Calculated properties

Crystal	Symmetry	Case	Method	Remark	Result
Sn$_{3}$CSi$_{2}$	Imm2	-	PET-OMAD-S (machine-learned potential)	-	volume 23.3 Å³ per atom
zinc-blende gallium(III) nitride	F-43m	-2.4% (001) biaxial strain, out-of-plane dimension fixed	CHGNet 0.3.0 (machine-learned potential)	-	energy relative to the unstrained cell 19.14 meV/atom; mean in-plane stress, positive in tension -10.80 GPa
Mg3Zn2O5	Immm	at 6 GPa	r2SCAN meta-GGA	-	longest distance from Zn to its first shell of neighbours 2.129 Å; change in volume -3.081 %
Pt$_{2}$ZrS$_{6}$	C2/m	-	rVV10	-	volume 21.2 Å³ per atom
CoNbO3	R-3	-	revPBE0	-	calculated smallest direct gap 2.546 eV; largest spin moment on one atom 2.505 μB
Ge4Sn	C2/m	-	DFT-LDA	-	volume 23.9 Å³ per atom
ordered Mo$_{1.5}$W$_{0.5}$N	Pmm2	under uniaxial strain of +2% in the [001] direction, other dimensions fixed	DFT-LDA	-	calculated band gap 0.00 eV
ordered In$_{0.25}$Al$_{0.75}$N	P3m1	under uniaxial strain of +3% in the [0001] direction, other dimensions fixed	GLLB-SC	-	calculated band gap 2.28 eV
Ge$_{2}$W	I4/mmm	-	r2SCAN+rVV10	-	volume 15.0 Å³ per atom
ordered ScSi$_{0.5}$Ge$_{0.5}$Se$_{3}$	R3	-	HSE06+D3(BJ)	doubtful	hole mass (harmonic mean over directions) 1.788 m_e
InSc$_{2}$CdN	P4/mmm	-	MACE-MPA-0 (machine-learned potential)	-	formation energy -0.71 eV per atom
Nb$_{3}$WSSe$_{7}$	P3m1	-	DFT-LDA	-	density of states within about 0.4 eV of the Fermi level 0.587 states/eV per atom
CdLiCsTeSe	C222$_{1}$	-	AM05	-	formation energy -0.94 eV per atom
InGa$_{3}$AsBi$_{3}$	Amm2	biaxial ε$_{∥}$ = -0.5%, (001) plane	MACE-MPA-0+D3(BJ) (machine-learned potential)	-	energy relative to the unstrained cell 0.218 meV/atom; mean in-plane stress, positive in tension -0.231 GPa
WHfS$_{2}$Te$_{2}$	P3m1	-	r2SCAN+rVV10	without LO-TO splitting	highest zone-center phonon 367 cm⁻¹
ordered Sn$_{0.4}$Si$_{0.6}$	Imm2	-	r2SCAN meta-GGA	-	longest distance from Si to its first shell of neighbours 2.591 Å
Al$_{2}$In$_{4}$PN$_{5}$	P3m1	-	PET-MAD-S 1.6 (machine-learned potential)	-	elastic constant C44 51.81 GPa; Poisson's ratio (Hill average) 0.319; Vickers hardness (empirical estimate) 8.266 GPa; longitudinal speed of sound in a polycrystal 6.036 km/s; transverse speed of sound in a polycrystal 3.113 km/s; elastic Debye temperature 420.3 K
ordered Hf$_{0.5}$Ti$_{1.5}$SiC$_{3}$	P3m1	biaxial ε$_{∥}$ = +0.75%, (0001) plane	PET-OMat-S (machine-learned potential)	-	energy relative to the unstrained cell 1.325 meV/atom; mean in-plane stress, positive in tension 2.190 GPa
tricopper silicide	P6$_{3}$/mmc	-	GGA-PBEsol	-	volume 11.6 Å³ per atom
CaIrGe2	R-3m	-	MACE-MPA-0 (machine-learned potential)	-	formation energy -0.54 eV per atom
AlCd$_{2}$AgTe$_{4}$	I-42m	at 4.5 GPa	PET-MAD-S 1.6+D3(BJ) (machine-learned potential)	-	volume 29.7 Å³ per atom
In2GaP3	I-4m2	-2.25% biaxial strain in the (001) plane	mBEEF	-	calculated band gap 1.40 eV
AgNa$_{2}$PO$_{4}$	I-42m	-	r2SCAN meta-GGA	-	formation energy -2.02 eV per atom
ZnAuHfSc	P4mm	-	HSE06 hybrid DFT	doubtful: it includes the strain energy of another functional's geometry	formation energy -0.44 eV per atom
cubic strontium fluoride	Fm-3m	shear strain of +3% between the [001] and [110] directions	DD-RSH-CAM	-	calculated band gap 12.90 eV
ordered Cs$_{0.5}$Rb$_{0.5}$InCl$_{3}$	Cm	-	r2SCAN meta-GGA	-	formation energy -1.71 eV per atom
Nb2GaP	R-3m	-	PET-MAD-S 1.6 (machine-learned potential)	-	elastic constant C44 72.00 GPa; Poisson's ratio (Hill average) 0.339; longitudinal speed of sound in a polycrystal 5.251 km/s; transverse speed of sound in a polycrystal 2.590 km/s; elastic Debye temperature 336.8 K
cerium oxyselenide	P-3m1	constrained to the Ce$_{2}$O$_{2}$S lattice	GGA-PBEsol	-	density of states within about 0.2 eV of the Fermi level 2.099 states/eV per atom; spin polarisation near the Fermi level 74.44 %; largest spin moment on one atom 0.815 μB
In$_{3}$AsSb$_{2}$	P6$_{3}$mc	-	r2SCAN meta-GGA	-	volume 33.0 Å³ per atom
CuRu$_{4}$Ti$_{3}$	Pmmm	-	MACE-MPA-0 (machine-learned potential)	without LO-TO splitting	highest zone-center phonon 278 cm⁻¹
ZrSr$_{6}$O$_{8}$	Fm-3m	under uniaxial strain of +4.5% in the [111] direction, other dimensions fixed	CAM-B3LYP	-	calculated smallest direct gap 7.998 eV
ZnBeSe$_{2}$	P-4m2	-	MACE-MPA-0 (machine-learned potential)	-	volume 20.5 Å³ per atom